Simulation summary

* clean GaAs(110), surface As atom (bonded to 3 Ga; level with the surface's top heavy atom; one of 6 alike): PBEsol ΔSCF on r2SCAN+rVV10 geometries XPS chemical shift of As 3d5/2 from the substrate component -0.19 eV